When Zr4PtSi4 [C2/m] is calculated with DFT (r2SCAN), the phonon-limited resistivity at 300 K along the best direction in r2SCAN is 30.57 μΩ cm, the ratio of the highest to the lowest resistivity by direction in r2SCAN is 1.87, the phonon-limited resistivity at 77 K by Ziman's formula in r2SCAN is 5.24 μΩ cm, the rise of the phonon-limited resistivity with temperature at 300 K in r2SCAN is 0.387 % per K, the Drude lifetime of the electrons at 300 K in r2SCAN is 11.3 fs and the plasma energy in r2SCAN is 3.23 eV.